Computed values

With r²SCAN, we obtain for the Σ3 (112) symmetric tilt grain boundary about the [11̄0] axis in CsCl-type RuAl, with Zn substituting for Al (segregant areal density 1.15 nm^-2) (remark: not checked against measurements) a most-stable-site segregation energy, bulk RuAl same-site reference, negative when bound of -0.29 eV.